Computed values

Task: estimate the r2SCAN result for Be<sub>3</sub>GeP<sub>2</sub>S<sub>2</sub> [P-4m2, #115].
Answer: D<sub>calc</sub> 2.93 g/cm³, energy relative to the most stable decomposition products 30 meV atom⁻¹ and crystal binding energy relative to isolated atoms 4.25 eV/atom

Q: What does HSE06 give for SrTa<sub>2</sub>Si<sub>4</sub>O<sub>14</sub> [Pc, #7]?
A: The theoretical bandgap energy is 5.73 eV.